When an Al atom (in CH3AlClO3; bonded to C and Cl, and to 3 O of the surface) of the adsorbed product of the step O-AlMeCl* + O3 → O-AlCl(CH2-OOOH)* (earlier: AlMe2Cl monomer binds at O-H and loses Me as CH4) on surface-hydroxylated (0001) α-Al2O3 (areal density of bridging OH = 15.3 nm⁻²) (adsorbed at an areal density of 0.73/nm²) is calculated with r2SCAN on r2SCAN+rVV10 geometries (remark: the product may have lower forms), the Bader atomic charge q(Al) in the electronic ground state is 2.43 e, the Q_Bader of Al (final state, incl. core-hole charge) is 2.66 e and the change in adsorbate Bader electron population from the ground state to the core-hole state (overestimates electron transfer) is 0.32. When a surface Al atom (bonded to 3 N, and to N of the adsorbate; level with the adsorbate-free surface's top heavy atom) beside intact adsorbed Hf(NMe2)4 on clean (10-10)-oriented AlN surface (adsorbed at an areal density of 0.59/nm²) is calculated with r2SCAN on r2SCAN+rVV10 geometries (remark: partly dissociated, with a bond stretched by over 18%), the Bader atomic charge q(Al) in the electronic ground state is 2.40 e and the Q_Bader of Al (final state, incl. core-hole charge) is 2.66 e. When Te incorporated on the As sublattice complexed with an Al monovacancy (Te(As)–V(Al)) in B3 AlAs (charge -2, atom: Al with 3 As at 2.45 Å and 1 Te at 2.63 Å, 2.6 Å from the defect) is calculated with DFT-r2SCAN, the ground-state q_Bader(Al) is 1.97 e and the change in Al Bader charge relative to the perfect crystal is -0.02 e.